Within r2SCAN+rVV10, NaZnSb (sodium zinc antimonide) (space group P63mc) is found to have a formation energy of -0.40 eV/atom.
Within DFT-HSE06, GaTeCl (space group Pnnm) is found to have a calculated minimum direct band gap of 2.99 eV.
NH4F (space group P-43m) was studied in rev-vdW-DF2, where its net magnetization equals 0.00 μ_B/atom.
Within DFT-r2SCAN, Bi(OH)F2 (space group Cc) is found to have a volume per atom of 12.8 Å^3/atom.
Within r2SCAN+D4, BiBr2Cl (space group C2/m) is found to have a volume per atom of 35.1 Å^3/atom.
Within r2SCAN+rVV10, Ge2Sb2TeSe2S2 (space group P-3m1) (remark: without LO-TO splitting) is found to have a highest-frequency Γ mode without LO–TO splitting of 261 cm^-1.
Within DFT-r2SCAN, Tl2O (thallium oxide) (space group R-3m) is found to have a high-frequency relative permittivity of 11.85.
Within DFT-r2SCAN, intermetallic Ni3Zn2 (space group I4/mmm) is found to have a formation energy of -0.17 eV/atom.
intermetallic Li5Bi6 (space group Immm) was studied in r2SCAN+rVV10, where its volume per atom equals 24.8 Å^3/atom.
KBa2SbO (space group P4/mmm) was studied in PET-OMAD, Reuss's bound at 300 K (on a structure that the potential relaxed and DFT didn't), where its MLFF Reuss bound on the bulk modulus at T = 300 K equals 15 GPa.
CaIn2S4 (calcium indium sulfide) (space group I-4) was studied in DFT-r2SCAN, where its net magnetization equals 0.00 μ_B/atom.
Na3AlP2 (space group Ibam) was studied in DFT-r2SCAN, where its calculated energy gap equals 1.87 eV.
LiCaSb (lithium calcium antimonide) (space group Pnma) was studied in DFT-r2SCAN, where its high-frequency relative permittivity equals 9.06.
Tl3BS3 (space group P21/m) was studied in DFT-HSE06, where its calculated energy gap equals 1.76 eV.
Within r2SCAN+rVV10, Cs2MnGeCl6 (space group Amm2) is found to have an average electron effective mass of 0.74 mₑ.
intermetallic BaAuSnBi (space group Cmcm) was studied in r2SCAN+rVV10, where its ρ equals 8.99 g/cm³, its energy above the convex hull of competing phases equals 33 meV atom⁻¹, its cohesive energy (E_coh) equals 3.69 eV/atom and its N(EF) equals 0.39 per eV per atom.